Calculated properties

[HSE] Sc₅Co₂In₄ in Pbam, orthorhombic (remark: doubtful: it includes the strain energy of another functional's geometry): energy of formation = -0.4 eV per atom
[PET-OMAD-S (machine-learned potential)] MgCd₂Zn₂S₅ in Imm2, orthorhombic: energy of formation = -0.9 eV per atom
[HSE] BaB6 in Pm-3m (remark: doubtful: it includes the strain energy of another functional's geometry): energy of formation = -0.5 eV per atom [experimental value: formation enthalpy -79.6 kcal/mol (298 K)]
[r2SCAN+D3(BJ)] In₈TeS₂Se₅ in Pm, monoclinic: energy of formation = -0.7 eV per atom